First-principles data

1. CaMgAu₄ in P6/mmm: r²SCAN interband ε2 (0.5 eV) 3.0, interband ε2 (0.75 eV) 2.3, interband ε2 (1 eV) 12, interband ε2 (1.25 eV) 15, interband ε2 (1.5 eV) 18, interband ε2 (2 eV) 8.3
2. CaGa₃ in P6₃/mmc: r²SCAN interband ε2 (0.5 eV) 77, interband ε2 (0.75 eV) 45, interband ε2 (1 eV) 37, interband ε2 (1.25 eV) 31, interband ε2 (1.5 eV) 31, interband ε2 (2 eV) 27
3. UNTe in P4/nmm: r²SCAN interband ε2 (0.5 eV) 15, interband ε2 (0.75 eV) 12, interband ε2 (1 eV) 13, interband ε2 (1.25 eV) 13, interband ε2 (1.5 eV) 12, interband ε2 (2 eV) 16
4. Y₃RuPd₂ in P4/mmm: r²SCAN interband ε2 (3 eV) 7.4, interband ε2 (5 eV) 8.4
5. Hf₂Rh in I4/mmm: r²SCAN interband ε2 (3 eV) 15, interband ε2 (5 eV) 9.8
6. Ca₂Pd₃Si₅ in Ibam: r²SCAN interband ε2 (0.5 eV) 94, interband ε2 (0.75 eV) 47, interband ε2 (1 eV) 36, interband ε2 (1.25 eV) 23, interband ε2 (1.5 eV) 19, interband ε2 (2 eV) 13
7. Zr₂TaAg in Pmmm: r²SCAN interband ε2 (3 eV) 12, interband ε2 (5 eV) 9.3
8. Ca2Pt3GaGe4 in P-4m2: r²SCAN interband ε2 (0.5 eV) 73, interband ε2 (0.75 eV) 41, interband ε2 (1 eV) 24, interband ε2 (1.25 eV) 15, interband ε2 (1.5 eV) 19, interband ε2 (2 eV) 13
9. MgPt₅Ge in P4/mmm: r²SCAN interband ε2 (3 eV) 15, interband ε2 (5 eV) 6.2
10. Mn₃Ni in Fm3̄m: r²SCAN interband ε2 (0.5 eV) 57, interband ε2 (0.75 eV) 43, interband ε2 (1 eV) 19, interband ε2 (1.25 eV) 8.5, interband ε2 (1.5 eV) 7.5, interband ε2 (2 eV) 13
11. Y3Hf3CoTe2 in P-62m: r²SCAN interband ε2 (3 eV) 14, interband ε2 (5 eV) 9.0
12. La₄Ag₃ in I4/mmm: r²SCAN interband ε2 (0.5 eV) 48, interband ε2 (0.75 eV) 41, interband ε2 (1 eV) 32, interband ε2 (1.25 eV) 32, interband ε2 (1.5 eV) 26, interband ε2 (2 eV) 18
13. Mo₉Se₁₁ in P6₃/m: r²SCAN interband ε2 (0.5 eV) 28, interband ε2 (0.75 eV) 12, interband ε2 (1 eV) 7.3, interband ε2 (1.25 eV) 8.3, interband ε2 (1.5 eV) 6.9, interband ε2 (2 eV) 8.6
14. Mg4HfPd5 in P4/mmm: r²SCAN interband ε2 (3 eV) 6.5, interband ε2 (5 eV) 5.7
15. Ba₃Ta₄O₁₂ in Im3̄m: r²SCAN interband ε2 (0.5 eV) 6.8, interband ε2 (0.75 eV) 2.1, interband ε2 (1 eV) 0.61, interband ε2 (1.25 eV) 0.24, interband ε2 (1.5 eV) 0.12, interband ε2 (2 eV) 0.04
16. Zr₄MnFe₃ in P4/mmm: r²SCAN interband ε2 (0.5 eV) 54, interband ε2 (0.75 eV) 26, interband ε2 (1 eV) 22, interband ε2 (1.25 eV) 21, interband ε2 (1.5 eV) 19, interband ε2 (2 eV) 15
17. CaZr₄Zn₅ in P4/mmm: r²SCAN interband ε2 (0.5 eV) 53, interband ε2 (0.75 eV) 38, interband ε2 (1 eV) 32, interband ε2 (1.25 eV) 23, interband ε2 (1.5 eV) 24, interband ε2 (2 eV) 23
18. Y₈Si₃Te₄S in R3̄m: r²SCAN+rVV10 interband ε2 (0.5 eV) 3.3, interband ε2 (0.75 eV) 1.1, interband ε2 (1 eV) 2.6, interband ε2 (1.25 eV) 6.8, interband ε2 (1.5 eV) 9.1, interband ε2 (2 eV) 9.9
19. LaY₄Se₅ in C2/m: r²SCAN interband ε2 (3 eV) 1.4, interband ε2 (5 eV) 6.3
20. GaSn in Pm3̄m: r²SCAN interband ε2 (3 eV) 5.0, interband ε2 (5 eV) 1.0
21. BaY₅Ag₆ in Cmmm: r²SCAN interband ε2 (3 eV) 6.5, interband ε2 (5 eV) 4.6
22. Mg₇Bi₅ in C2/m: r²SCAN+rVV10 interband ε2 (0.5 eV) 3.6, interband ε2 (0.75 eV) 3.0, interband ε2 (1 eV) 2.6, interband ε2 (1.25 eV) 3.3, interband ε2 (1.5 eV) 5.1, interband ε2 (2 eV) 8.7
23. Yb₂Ni₃B₆ in Cmmm: r²SCAN interband ε2 (3 eV) 10, interband ε2 (5 eV) 5.2
24. Ta₆AlSn in Pm3̄: r²SCAN interband ε2 (3 eV) 16, interband ε2 (5 eV) 11